Simulation summary

Q: What does GGA-PBEsol give for a (110)-oriented tetragonal NbTaC2 surface in P4/mmm, #123 (film thickness 8.9 Å) (remark: doubtful: it includes the strain energy of another functional's geometry)?
A: The surface energy per unit area is 1.76 J/m².

Q: What does PET-MAD-S 1.6 (machine-learned potential) give for a (11-20)-oriented trigonal Cd2MgSeTe2 surface in P3m1, #156 (film thickness 4.5 Å)?
A: The surface energy per unit area is 0.27 J/m².

Q: What does SevenNet-l3i5+D3(BJ) (machine-learned potential) give for triclinic Bi4Sb4SeSTe10 in P1, #1?
A: The E_form is -0.21 eV per atom.

Q: What does vdW-DF-cx give for a thin (111)-oriented layer of Au3Pd (ca. 9 Å thick, outermost gold exchanged for iron) (remark: doubtful)?
A: The average DOS within approximately ±0.2 eV of the Fermi level is 0.726 states/eV per atom.

Q: What does GGA-PBEsol give for trigonal HgCd2SeTe2 in P3m1, #156 (remark: doubtful)?
A: The elastic constant C44 is 12.57 GPa, the VRH Poisson's ratio is 0.362, the polycrystalline longitudinal elastic wave velocity vl is 3.080 km/s, the polycrystalline shear wave velocity is 1.431 km/s and the θD from elastic constants is 150.5 K.

Q: What does MACE-MPA-0 (machine-learned potential) give for orthorhombic La4N2Se3 in Pnnm, #58?
A: The volume per atom is 26.4 Å³ per atom.

Q: What does PBE0@PBE give for a substitutional Cs impurity at the K site (Cs_K) in cubic KB3H3 in Fm-3m, #225 (sublattice concentration 1/8)?
A: The calculated widest DOS gap near the Fermi level EF is 6.506 eV and the calculated gap between the highest occupied and lowest unoccupied levels is 6.506 eV.

Q: What does r2SCAN+rVV10 give for a 2D form of rhombohedral PbSb2Te4 in R-3m, #166 (2 ML)?
A: The IP is 4.85 eV.

Task: estimate the HSEsol result for monoclinic Ga2BP3 in Cc, #9.
Answer: calculated VBM–CBM gap 1.68 eV

Task: estimate the PET-MAD-S 1.6+D3(BJ) (machine-learned potential) result for monoclinic TiHfBr6Cl2 in P2, #3.
Answer: E_form -1.77 eV per atom

Q: What does GGA-PBE give for a thin (10-10)-oriented layer of Ti (ca. 13 Å thick, outermost titanium exchanged for silver)?
A: The average DOS within approximately ±0.2 eV of the Fermi level is 1.028 states/eV per atom, the spin polarization near EF is 24.52 % and the highest spin moment of any atom is 0.680 μB.

Task: estimate the GGA-PBEsol result for the (010) surface of Sc2InY2N5 in Immm (9.3 Å film).
Answer: IP 3.73 eV

Q: What does MACE-MPA-0+D3(BJ) (machine-learned potential) give for monoclinic Ga4TeSe3 in Cm, #8?
A: The bulk modulus K is 34 GPa.

Q: What does LDA give for monoclinic Sn4S6TeSe in Pm, #6?
A: The volume per atom is 23.3 Å³ per atom.

Task: estimate the GGA-PBEsol result for Cl substituting for O (next to 2 Zr) in Ba2ZrNbO6 in P4/mmm (16.7% Cl).
Answer: average DOS within approximately ±0.4 eV of the Fermi level 0.345 states/eV per atom

Q: What does AM05 give for a substitutional Al impurity at the Si site (Al_Si) in rhombohedral Ge3Si3N8 in R3, #146 (sublattice concentration 1/6) (remark: doubtful: it includes the strain energy of another functional's geometry)?
A: The ΔE_sub is 0.88 eV.

Q: What does LDA give for ZrTiO4 in I-4m2 (remark: doubtful: it includes the strain energy of another functional's geometry)?
A: The E_form is -3.52 eV per atom.
In the lab, ZrTiO4 (Pbcn) shows a formation enthalpy of -2024.1 kJ/mol (298 K).

Q: What does GGA-PBEsol give for a neutral Sr vacancy in Sr2MgH6 in P-3m1 (27-atom cell)?
A: The average nearest-neighbor outward relaxation at the defect site is 0.213 Å and the largest displacement of a host atom is 0.318 Å.

Q: What does RPBE give for a (010)-oriented orthorhombic SiGe surface in Imm2, #44 (film thickness: 12.9 Å, termination: H)?
A: The electron affinity χ is 3.79 eV.

Task: estimate the r²SCAN result for a substitutional Cl impurity at the O site (Cl_O) (6-fold site) in orthorhombic TiBaO3 in Cmm2, #35 (1-in-18 doping, with +2.4% equibiaxial strain parallel to (110)).
Answer: calculated widest DOS gap near the Fermi level EF 2.348 eV and calculated gap between the highest occupied and lowest unoccupied levels 0.000 eV
Measurements on TiBaO3 (P4mm) find a band gap of 3.3 eV (n-type).

Task: estimate the LDA result for a neutral Sn-site vacancy (V_Sn) (next to 1 Si and 3 Sn) in cubic Sn7Si in P-43m, #215 (Sn-rich environment, 32 atoms per supercell).
Answer: formation energy 1.26 eV

Task: estimate the MACE-MPA-0 (machine-learned potential) result for Hf substituting for Zr in ZrNi4Zn in F-43m (1 in 4).
Answer: ΔE_sub -0.13 eV

Q: What does RPBE give for a 2D form of PtPdTeSeS2 (remark: doubtful: it includes the strain energy of another functional's geometry)?
A: The mixing enthalpy ΔH_mix with respect to PdPtSe2S2 and PdPtTe2S2 in the same 2D structure is -1.510 meV atom⁻¹.

Task: estimate the LDA result for a (010)-oriented orthorhombic Sn2CuAu surface in Imm2, #44 (film thickness 5.3 Å) (remark: doubtful: it includes the strain energy of another functional's geometry).
Answer: surface energy per unit area 1.41 J/m²